Calculated properties

formula  symmetry  theory  κ_L along a at room temperature (BTE, r2SCAN) [W/(m K)]  b-axis lattice thermal conductivity at room temperature from the Boltzmann transport equation with r2SCAN [W/(m K)]  κ_L,c(300 K) from DFT (r2SCAN) + phonon BTE [W/(m K)]  Λ at κ_cum/κ_L = 0.5 (r2SCAN phonon BTE, 300 K) [nm]  directionally averaged lattice thermal conductivity κ_l at room temperature for a monoisotopic composition (Peierls–Boltzmann equation, r2SCAN) [W/(m K)]  4-phonon to total scattering rate ratio for heat-carrying modes (phonon BTE, r2SCAN, 300 K) [%]
InNbO4  P2/c  r2SCAN  10.19  6.84  12.29  37.6  9.78  4.1